crystal & space group & system & method & result & observed \\
\hline
ordered GaTe$_{0.25}$Se$_{0.25}$S$_{0.5}$ & P3m1, No. 156 & (0001) biaxial strain, ε$_∥$ = +1.6%, ε$_⊥$ = 0 & PBE+D3(BJ) & strain energy 4.038 meV/atom; mean in-plane stress σ$_∥$ (positive = tensile) 1.734 GPa & - \\
rammelsbergite (NiAs2) & Pnnm & - & r²SCAN & DOS within ~0.2 eV of E$_F$ 0.354 states/eV per atom & - \\
PbGe$_3$Se$_4$ & Cm, No. 8 & (010) biaxial strain, ε = +1% & HSE06 & calculated direct band gap 0.596 eV & - \\
zinc-blende AlP & F-43m & -1.5% uniaxial strain along [001] & PBEsol & total (electronic + ionic) dielectric constant 10.5 & unstrained AlP (zincblende, F-43m): static permittivity 9.8 \\